First-principles data

| Formula | Space group | System | Functional | Remark | Result |
|---|---|---|---|---|---|
| gaseous dmbd | - | name: 2,3-dimethyl-1,3-butadiene | r2SCAN-D4//ωB97X-D3(BJ) | - | adiabatic ionisation potential (AIP) 8.16 eV |
| TiN | Fm-3m | Ti-site W (WTi), chemical-potential range limited by precipitation of the pure elements or by vacancies forming spontaneously, without other compounds as competing phases | RPBE on r2SCAN geometries | not checked against measurements | defect formation energy of dissolved W, Ti-rich chemical potentials, bulk W reference 2.42 eV; defect formation energy of dissolved W, N-rich chemical potentials, bulk W reference 0.65 eV |